First-principles data

| Crystal | System | Method | Remark | Migration energy for long-range transport measured from the global-minimum site, charge state +2 [eV] |
|---|---|---|---|---|
| a-InGaZnO₄ containing one V_O | 168-atom sample no. 4 | HSE06 | a learned potential made the glass; not checked against measurements | 1.52 |